Calculated properties

## Tl₂AlCr₂S₆ in C2/m, no. 12
r²SCAN results
Fermi-level density of states g(EF) in the presence of SOC: 0.24 per eV per atom

## La₂NiSn₆ in Amm2, no. 38
r²SCAN results
Fermi-level density of states g(EF) in the presence of SOC: 0.29 per eV per atom

## CrIr₅ in P6̄2m, no. 189
r²SCAN results
Fermi-level density of states g(EF) in the presence of SOC: 0.90 per eV per atom
cohesive energy with SOC: 6.00 eV atom⁻¹

## Ni₅Pt in P4/mmm, no. 123
r²SCAN results
Fermi-level density of states g(EF) in the presence of SOC: 1.31 per eV per atom
cohesive energy with SOC: 4.66 eV atom⁻¹

## Fe₂Co₃Pt₃ in Pmmm, no. 47
r²SCAN results
Fermi-level density of states g(EF) in the presence of SOC: 0.50 per eV per atom
cohesive energy with SOC: 5.02 eV atom⁻¹

## Cs₂Zn₃AcF₁₂ in R3̄m, no. 166
r²SCAN results
Fermi-level density of states g(EF) in the presence of SOC: 0.41 per eV per atom

## Sc₅Au₄Zn in P4/mmm, no. 123
r²SCAN results
Fermi-level density of states g(EF) in the presence of SOC: 0.62 per eV per atom

## Ni₃Au₅ in Cmmm, no. 65
r²SCAN results
Fermi-level density of states g(EF) in the presence of SOC: 0.70 per eV per atom

## Hf3Ni2Pd2As4 in Pm
r²SCAN results
Fermi-level density of states g(EF) in the presence of SOC: 0.10 per eV per atom

## La₂Cu₂Au₃ in Cmcm, no. 63
r²SCAN results
Fermi-level density of states g(EF) in the presence of SOC: 0.53 per eV per atom

## RhPd₃Sn₂ in Pmc2₁, no. 26
r²SCAN results
Fermi-level density of states g(EF) in the presence of SOC: 0.25 per eV per atom

## TaAl₁₀ in Fd3̄m, no. 227
r²SCAN results
Fermi-level density of states g(EF) in the presence of SOC: 0.37 per eV per atom
cohesive energy with SOC: 4.02 eV atom⁻¹

## LaAu2Zn5 in Immm
r²SCAN results
Fermi-level density of states g(EF) in the presence of SOC: 0.44 per eV per atom

## Rh₄Sb in I4/m, no. 87
r²SCAN results
Fermi-level density of states g(EF) in the presence of SOC: 1.18 per eV per atom

## NbPt₉In₂ in P4/mmm, no. 123
r²SCAN results
Fermi-level density of states g(EF) in the presence of SOC: 0.41 per eV per atom

## Ce₂Pt₇Si₄ in Pnma, no. 62
r²SCAN results
Fermi-level density of states g(EF) in the presence of SOC: 0.56 per eV per atom

## La₂Au₂Zn in P4/mbm, no. 127
r²SCAN results
Fermi-level density of states g(EF) in the presence of SOC: 0.84 per eV per atom

## MgAg4Sn in Cmmm
r²SCAN results
Fermi-level density of states g(EF) in the presence of SOC: 0.26 per eV per atom

## Th₃Cu₄P₄O₂ in I4/mmm, no. 139
r²SCAN results
Fermi-level density of states g(EF) in the presence of SOC: 0.20 per eV per atom

## EuMnOsP₂ in I4̄m2, no. 119
r²SCAN results
Fermi-level density of states g(EF) in the presence of SOC: 0.58 per eV per atom

## PtAu₃Sn₆ in P2₁/c, no. 14
r²SCAN results
Fermi-level density of states g(EF) in the presence of SOC: 0.34 per eV per atom

## Ba₂Pd₆BiAs in R3̄m, no. 166
r²SCAN results
Fermi-level density of states g(EF) in the presence of SOC: 0.53 per eV per atom

## Y₃Rh₉Si₂Bi₃ in P6̄2m, no. 189
r²SCAN results
Fermi-level density of states g(EF) in the presence of SOC: 0.44 per eV per atom

## La₂Co₂Te in P6₃/mmc, no. 194
r²SCAN results
Fermi-level density of states g(EF) in the presence of SOC: 0.38 per eV per atom

## Ti3NiIr2In2Al in Amm2
r²SCAN results
Fermi-level density of states g(EF) in the presence of SOC: 0.21 per eV per atom

## La₃Rh₆Bi₅ in Pmmn, no. 59
r²SCAN results
Fermi-level density of states g(EF) in the presence of SOC: 0.57 per eV per atom

## CaLaAuSn in F4̄3m, no. 216
r²SCAN results
Fermi-level density of states g(EF) in the presence of SOC: 0.14 per eV per atom

## Rh2PdSn in Fm-3m
r²SCAN results
Fermi-level density of states g(EF) in the presence of SOC: 1.22 per eV per atom

## WPdB in Cmcm, no. 63
r²SCAN results
Fermi-level density of states g(EF) in the presence of SOC: 0.35 per eV per atom

## Sc6AlSn in P4/mmm
r²SCAN results
Fermi-level density of states g(EF) in the presence of SOC: 0.81 per eV per atom

## TiNiPt3 in C2/m
r²SCAN results
Fermi-level density of states g(EF) in the presence of SOC: 0.72 per eV per atom
cohesive energy with SOC: 5.58 eV atom⁻¹

## Cr₄RhIr₃ in Pmma, no. 51
r²SCAN results
Fermi-level density of states g(EF) in the presence of SOC: 0.81 per eV per atom
cohesive energy with SOC: 5.00 eV atom⁻¹